[rSCAN] Al₃GaP₂As₂ [R3m, rhombohedral]: E_f = -0.65 eV/atom
[rSCAN] Ge₃C [P3m1, trigonal] (remark: doubtful: it includes the strain energy of another functional's geometry): E_f = 0.54 eV/atom
[DFT-PBE] HfNbZr2O8 [I-42m]: E_f = -3.16 eV/atom
[SevenNet-l3i5 (machine-learned potential)] B2 CsI: E_f = -1.63 eV/atom [expt.: formation enthalpy -346.6 kJ/mol (B2, 298.15 K)]
[DFT-PBE] PdCo₂ [P-3m1, trigonal]: E_f = 0.08 eV/atom
[DFT-PBE] BiNbN2Cl2 [Cmmm]: E_f = -0.36 eV/atom
[MACE-MPA-0 (machine-learned potential)] TiSnSe [P3m1]: E_f = -0.54 eV/atom
[DFT (LDA)] TaRuO₄ [Cmmm, orthorhombic]: E_f = -2.23 eV/atom